Computed values

Within DFT-LDA, Ca3Ga2O6 in I4/mmm, tetragonal (at p = 3 GPa) is found to have a calculated direct gap E_g,dir of 2.679 eV.
Ga3AlPSb3 in Pmm2 was studied in DFT (PBEsol) (remark: doubtful: the gap is so narrow that the bands may be crossed or inverted), where its calculated direct gap E_g,dir equals 0.151 eV.
Li6YLuAs4 in C2/m was studied in HISS, where its calculated direct gap E_g,dir equals 0.923 eV.
Within HISS+SOC, SrCaTe6 in P-4, tetragonal is found to have a calculated direct gap E_g,dir of 1.534 eV.
Ge3Si in P-4m2 (at 4 GPa) was studied in LAK, where its calculated direct gap E_g,dir equals 1.178 eV.
Within DFT-LDA, TlSrSCl in R3m, rhombohedral (fixed KSrSCl cell) is found to have a calculated direct gap E_g,dir of 2.179 eV.
Within EV93, MgSnBr6 in R-3, rhombohedral (under biaxial strain of +3% in the (0001) plane, other dimensions fixed) is found to have a calculated direct gap E_g,dir of 1.508 eV.
Within hybrid DFT (HSE06), SnSi5C6 in Pmm2, orthorhombic is found to have a calculated direct gap E_g,dir of 1.798 eV and a harmonic mean of the directional hole effective masses of 0.565 mₑ.